Task: estimate the r²SCAN result for Ti2CoNiSi2 (Pmn21) (remark: doubtful: the average over energy may be far from the value at the Fermi level itself, and can even change the other way).
Answer: D(E) averaged from about 0.4 eV below to about 0.4 eV above E_F 0.649 states/eV per atom

Q: What does PBE give for a Ni atom occupying a Mn lattice site (Ni_Mn) in MnSb (P6₃/mmc) (1 in 16)?
A: The D(E) averaged from about 0.4 eV below to about 0.4 eV above E_F is 0.796 states/eV per atom, the spin polarization around the Fermi energy is -29.36 %, the net spin magnetic moment per cell is 41.35 μB and the maximum site-projected spin moment is 2.858 μB.

Q: What does rev-vdW-DF2 give for NbWSe₄ (P3̄m1)?
A: The D(E) averaged from about 0.4 eV below to about 0.4 eV above E_F is 0.411 states/eV per atom.

Task: estimate the WC result for neutral Nb on the Ti site (Nb_Ti) in TiNbN₂ (I4₁/amd) (32-atom cell).
Answer: D(E) averaged from about 0.4 eV below to about 0.4 eV above E_F 0.465 states/eV per atom

Task: estimate the optB88-vdW result for NbMoW2Se8 (Pmm2).
Answer: D(E) averaged from about 0.4 eV below to about 0.4 eV above E_F 0.333 states/eV per atom

Task: estimate the LAK result for ScRu (R3̄m).
Answer: D(E) averaged from about 0.4 eV below to about 0.4 eV above E_F 0.787 states/eV per atom

Task: estimate the r²SCAN result for Al substituting for Ga in PtHg2GaPb2 (R-3m) (1 in 4).
Answer: D(E) averaged from about 0.4 eV below to about 0.4 eV above E_F 0.351 states/eV per atom

Task: estimate the MS2 result for B2 AlNi (Pm-3m).
Answer: D(E) averaged from about 0.4 eV below to about 0.4 eV above E_F 0.446 states/eV per atom

Task: estimate the r2SCAN+rVV10 result for RuRhO₄ (P2₁/c).
Answer: D(E) averaged from about 0.4 eV below to about 0.4 eV above E_F 0.491 states/eV per atom

Task: estimate the AM05 result for P substituting for C (site 1 of 2) in HfTa2C3 (C2/m) (1 in 15).
Answer: D(E) averaged from about 0.4 eV below to about 0.4 eV above E_F 0.282 states/eV per atom

Q: What does PBE give for Si substituting for Al (next to 6 Al and 6 Ta) in Ta2HfAlC2 (P-6m2) (1 in 6)?
A: The D(E) averaged from about 0.4 eV below to about 0.4 eV above E_F is 0.367 states/eV per atom.

Task: estimate the PBE result for HfZr₂WO₈ (P4̄m2).
Answer: D(E) averaged from about 0.4 eV below to about 0.4 eV above E_F 0.306 states/eV per atom and formation energy referenced to the P4̄m2 phases of Hf₃WO₈ and Zr₃WO₈ 0.292 meV/atom

Task: estimate the PBE result for Hf₃MoW₂N₆ (P6̄2m).
Answer: D(E) averaged from about 0.4 eV below to about 0.4 eV above E_F 0.386 states/eV per atom

Task: estimate the LAK result for Ag2BC (P-6m2).
Answer: D(E) averaged from about 0.4 eV below to about 0.4 eV above E_F 0.174 states/eV per atom

Task: estimate the PBE result for Ca3Zn6As3Bi2P (P31m).
Answer: D(E) averaged from about 0.4 eV below to about 0.4 eV above E_F 0.047 states/eV per atom and formation energy referenced to the P3m1 phases of CaZn₂AsBi and CaZn₂AsP 4.055 meV/atom

Task: estimate the PBE result for a neutral Mo vacancy defect (v_Mo) in cubic BaMoO₃ (40-atom cell).
Answer: D(E) averaged from about 0.4 eV below to about 0.4 eV above E_F 0.381 states/eV per atom

Task: estimate the PBEsol result for a P atom occupying a N lattice site (P_N) in TaN (P6₃/mmc) (1 in 18).
Answer: D(E) averaged from about 0.4 eV below to about 0.4 eV above E_F 0.183 states/eV per atom

Q: What does PBE give for CoAl₂ (P3̄m1)?
A: The D(E) averaged from about 0.4 eV below to about 0.4 eV above E_F is 0.628 states/eV per atom, the spin polarization around the Fermi energy is -18.87 % and the maximum site-projected spin moment is 0.602 μB.

Q: What does PBEsol give for a neutral O vacancy defect (v_O) (next to 2 Mg and 2 Mo) in majindeite (Mg₂Mo₃O₈) (26-atom cell) (remark: doubtful: the average over energy may be far from the value at the Fermi level itself, and can even change the other way)?
A: The D(E) averaged from about 0.4 eV below to about 0.4 eV above E_F is 0.165 states/eV per atom.

Task: estimate the r2SCAN+rVV10 result for Ti₂OSSe (P6̄m2).
Answer: D(E) averaged from about 0.4 eV below to about 0.4 eV above E_F 0.636 states/eV per atom

Q: What does LDA give for RuPt₃ (Imm2)?
A: The D(E) averaged from about 0.4 eV below to about 0.4 eV above E_F is 1.477 states/eV per atom.

Task: estimate the r²SCAN result for a B atom occupying a C lattice site (B_C) in Li₂CSe₃ (P6₃/mcm) (16.7% B) (remark: doubtful).
Answer: D(E) averaged from about 0.4 eV below to about 0.4 eV above E_F 0.169 states/eV per atom

Q: What does PBE give for Sn₆As₃I₂Cl (C2/m)?
A: The D(E) averaged from about 0.4 eV below to about 0.4 eV above E_F is 0.128 states/eV per atom.

Task: estimate the PBEsol result for Ga substituting for Sn in InSnO3Br (Pmmm) (1 in 4).
Answer: D(E) averaged from about 0.4 eV below to about 0.4 eV above E_F 0.277 states/eV per atom

Task: estimate the SCAN result for Ta₂Se₃S₂ (C2/m).
Answer: D(E) averaged from about 0.4 eV below to about 0.4 eV above E_F 0.228 states/eV per atom

Task: estimate the r2SCAN+rVV10 result for Pd₄ZrSi (P6̄).
Answer: D(E) averaged from about 0.4 eV below to about 0.4 eV above E_F 0.381 states/eV per atom

Q: What does LDA give for ScRuP (P-62m)?
A: The D(E) averaged from about 0.4 eV below to about 0.4 eV above E_F is 0.367 states/eV per atom.

Q: What does LAK give for Ir₄PdPtNi₂Si₈ (Cm)?
A: The D(E) averaged from about 0.4 eV below to about 0.4 eV above E_F is 0.234 states/eV per atom.

Q: What does PBE give for NaAgSc₂TeSe₃ (Pmmm)?
A: The D(E) averaged from about 0.4 eV below to about 0.4 eV above E_F is 0.269 states/eV per atom.

Q: What does revPBE give for a neutral Al vacancy defect (v_Al) (next to 1 Ag, 6 Al, 1 Co and 3 Cu) in CoAgCu₂Al₆ (P3m1) (30-atom cell)?
A: The D(E) averaged from about 0.4 eV below to about 0.4 eV above E_F is 0.265 states/eV per atom.

Q: What does vdW-DF2 give for Zr₈C₃N₅ (Cm)?
A: The D(E) averaged from about 0.4 eV below to about 0.4 eV above E_F is 0.276 states/eV per atom.

Q: What does rSCAN give for ZrMoSe₂Te₂ (Pm)?
A: The D(E) averaged from about 0.4 eV below to about 0.4 eV above E_F is 0.484 states/eV per atom.